We ran rev-vdW-DF2//r²SCAN+rVV10 on the reaction O-Al(iBu)2* → O-AlH(iBu)* + Me2C=CH2 (β-hydride elimination; following O-H* + Al(iBu)3 → O-Al(iBu)2* + isobutane; the grafted Al is bonded to one O and one OH of the surface) on α-cristobalite SiO2(101) with 4.9 single silanols per nm² (1.63 nm² cell) (remark: not checked against measurements; a higher saddle may lie on the way; the path ends above the lowest product, and the step's own rise may be far lower) and found that its overall E$_{a}$ (max. rise from any state to a later state, incl. desorption) is 1.87 eV.